Computed values

1. Hf2Ni12P7 (P-6), Ta_Hf (15-fold site), 1-in-4 replacement: AM05 (remark: doubtful: it includes the strain energy of another functional's geometry) substitutional energy 1.5 eV
2. low-pressure Mg3BN3, Sb_B, 1-in-6 replacement: r²SCAN substitutional energy 5.0 eV
3. Zr2Si (I4/mcm), Al substituting for Zr, 1 in 16: MS1 (remark: doubtful: it includes the strain energy of another functional's geometry) substitutional energy 1.3 eV
4. La6Bi2AsTe3 (P-1), Ge_Bi, 1-in-6 replacement: r2SCAN+SOC (remark: doubtful: it includes the strain energy of another functional's geometry) substitutional energy 0.1 eV
5. Hg6SSe5 (P1), I_Se (site 5 of 5), 1-in-10 replacement: BEEF-vdW (remark: doubtful: it includes the strain energy of another functional's geometry) substitutional energy -0.3 eV
6. Hf4TaNb3N8 (Pm), Zr_Hf (site 3 of 4), 1-in-8 replacement: PET-MAD-S 1.6 (machine-learned potential) substitutional energy -0.1 eV
7. PdFeCl4 (I-4), Cr_Fe, 1-in-4 replacement: r²SCAN substitutional energy 0.1 eV
8. Sn2S3Te, N substituting for S (site 2 of 3) in a sheet, 1 in 18: GGA-PBEsol substitutional energy 2.0 eV
9. Ti4Nb2CN5 (C2/m), O substituting for N (site 3 of 3), 1 in 15: GGA-PBEsol substitutional energy -1.6 eV
10. V2Pt9Ag (P4/mmm), Au_Pt (site 1 of 4), 1-in-18 replacement: GGA-PBEsol substitutional energy 0.0 eV
11. Au3Sn2Sb2 (C2/m), Ag_Au (7-fold site), 1-in-12 replacement: HSE substitutional energy 0.4 eV
12. UCo3 (C2/m), Fe substituting for Co (site 1 of 3), 1 in 27: PET-OMat-S (machine-learned potential) substitutional energy 0.1 eV